Simulation summary

orthorhombic TiVC (No. 62) by DFT (r2SCAN) => unscreened Drude plasma frequency ħω_p 3.57 eV, minimum unscreened plasma energy over polarizations 2.38 eV, energy of the lowest plasmon mode 17.35 eV, solar absorptance of an opaque sample 47 %, T$_{vis}$ of a 10 nm film 23 %, spectral extent of optical hyperbolicity 0.00 eV
Ca8SnBi5 (I-4) by r2SCAN+rVV10 => total DOS at the Fermi energy calculated with SOC 0.49 per eV per atom
CoV5O12 (P1) by r2SCAN+U => magnetization 0.29 T
BaPd5As3 (Cmcm) by DFT (r2SCAN) => Ba 5d projected DOS at the Fermi level (states/eV per Ba atom) 0.29, Pd 4d projected DOS at the Fermi level (states/eV per Pd atom) 0.30, As 4s projected DOS at the Fermi level (states/eV per As atom) 0.029, As 4p projected DOS at the Fermi level (states/eV per As atom) 0.45
C7H11ClN2OS (C2) by hybrid DFT (HSE06) => calculated minimum direct band gap 5.06 eV, calculated E$_g$ (with SOC) 5.01 eV
trigonal LaYO$_2$(CN$_2$) (No. 156) by r2SCAN shifted to the HSE06 gap => refractive index perpendicular to the c axis at 589 nm 1.88, refractive index n$_c$ at 589 nm 2.23
Rb3AgHg2Cl8 (P-3m1) by r2SCAN+rVV10 => m* of holes parallel to the (001) plane 1.6 m_0, m$_h$* (∥ c) 12 m_0
CaMg4Ag2 (Cmmm) by DFT (r2SCAN) => zz component of the Ca electric-field-gradient tensor in its principal axis system 0.98 ×10²¹ V/m², EFG asymmetry parameter η at the Ca site 0.23, Ca quadrupolar coupling constant C$_Q$ (absolute value) 0.968 MHz, highest-frequency Ca NQR line 0.206 MHz, zz component of the Ag electric-field-gradient tensor in its principal axis system -5.25 ×10²¹ V/m², EFG asymmetry parameter η at the Ag site 0.03
tetragonal YIr$_2$Al$_2$ (No. 129) by DFT (r2SCAN) => ε″ (interband, 0.5 eV) 49, ε″ (interband, 0.75 eV) 38, ε″ (interband, 1 eV) 21, ε″ (interband, 1.25 eV) 16, ε″ (interband, 1.5 eV) 22, ε″ (interband, 2 eV) 23
rhombohedral Na$_2$CaPbCl$_6$ (No. 146) by r2SCAN+rVV10 => lead 6s occupation number per atom 2.0, occupied Pb 6s band centre relative to the VBM -5.63 eV, lead 6p occupation number per atom 1.2, chlorine 3p occupation number per atom 5.7, occupied Cl 3p band centre relative to the VBM -1.55 eV
tetragonal Mg$_3$Rh$_4$Si (No. 139) by DFT (r2SCAN) => CIE L* 78, redness (a*) -2, CIE b* 3, CIELAB chroma C* 3
monoclinic YBiTe$_3$ (No. 11) by r2SCAN+rVV10 => electron effective mass 0.61 m_0